[HSE06] BaMgAg, slab cut parallel to the (001) plane, roughly 9 angstroms thick, using the ordered phase's crystallographic axes, outermost barium atoms replaced by europium: electron spin polarization in an energy window around E_F = 8.19 %, maximum local spin moment = 7.015 μ_B
[r2SCAN+D3(BJ)] KOsOCl4 [C2/m], sheet, 2 layers (remark: doubtful): electron spin polarization in an energy window around E_F = -58.01 %, maximum local spin moment = 0.214 μ_B
[HSE06] BaLaMn2S5 [P4/mmm, tetragonal], I on the S site (site 2 of 2), 1 of 20 replaced (remark: not the ground state): electron spin polarization in an energy window around E_F = 99.61 %, net spin magnetisation per cell = 37 μ_B, maximum local spin moment = 4.318 μ_B
[r2SCAN] TiTaV2O6 [R3, rhombohedral], Mo on the vanadium site (site 1 of 2), 1 of 8 replaced: electron spin polarization in an energy window around E_F = -29.47 %, net spin magnetisation per cell = 19 μ_B, maximum local spin moment = 2.169 μ_B
[BEEF-vdW] MgFe4Sn6(100) [I-42m, tetragonal], 9.8 Å thick film (remark: doubtful): electron spin polarization in an energy window around E_F = -26.56 %
[r2SCAN+rVV10] Hf3MnN [Cmcm], neutral Hf vacancy (site 1 of 2), 30-atom cell: electron spin polarization in an energy window around E_F = -18.30 %, net spin magnetisation per cell = 14.85 μ_B, maximum local spin moment = 3.427 μ_B
[PBEsol] Y2CoNi3Si4 [P-4m2, tetragonal]: electron spin polarization in an energy window around E_F = 1.61 %, maximum local spin moment = 0.264 μ_B
[r2SCAN] MnFe2CoNi2(110) [P4mm, tetragonal], 6.9 Å thick film: electron spin polarization in an energy window around E_F = -57.69 %, maximum local spin moment = 4.007 μ_B